Calculated properties

Within r2SCAN+rVV10, In(110) [I4/mmm]/ScNbO$_{4}$(110) [P2/c], coincidence cell 2 (remark: this method failed a lab check: work of separation) is found to have a work of separation per unit area of 0.393 J/m2.
Within r2SCAN+rVV10, P-4m2 InGaAs2(001) [zincblende (100)] on P4/nmm TmOI(001) is found to have a work of separation per unit area of 0.192 J/m2, a d$_{min}$ (film–substrate) of 3.80 Å and a dipole potential step across the interface of 0.202 eV.
Fe(100) [Im-3m]/SrHfO$_{3}$(010) [Pnma] was studied in r2SCAN+rVV10 (remark: this method failed a lab check: work of separation), where its work of separation per unit area equals 2.11 J/m2.
Within r2SCAN+rVV10 with HSE06 band edges, P42/nmc ZrO2(100) on Fm-3m BaO(100), fit 2 is found to have a VBO (film relative to the substrate) of -0.876 eV and a CBO (film relative to the substrate) of 1.59 eV.
Al(111) [Fm-3m]/ZrCl$_{2}$(0001) [R3m] was studied in r2SCAN+rVV10 (remark: this method failed a lab check: work of separation), where its work of separation per unit area equals 0.291 J/m2.
Cu(100) [Fm-3m]/Ni$_{3}$Sn$_{4}$(100) [C2/m] was studied in r2SCAN+rVV10, where its work of separation per unit area equals 2.64 J/m2, its d$_{min}$ (film–substrate) equals 2.40 Å and its work function difference (film minus the substrate) equals 0.279 eV.
Within a learned potential, on a structure that it relaxed and DFT didn't, Ta3N (P6322) (partner: MgO(001)) is found to have an interfacial adhesion work W$_{adh}$ with MgO(001) (relaxed and evaluated with an ML potential, without DFT relaxation) of 1.38 J/m2, a wetting ratio with MgO(001) from a machine-learned potential (structure relaxed with that potential, not with DFT) of 0.22 and a MLIP-predicted interfacial energy γ with MgO(001) for a geometry optimized by the MLIP rather than DFT of 2.97 J/m2.
SrNbO$_{3}$(101) [Pnma]/SrO(100) [Fm-3m] was studied in r2SCAN+rVV10, where its d$_{min}$ (film–substrate) equals 2.26 Å and its dipole potential step across the interface equals 1.44 eV.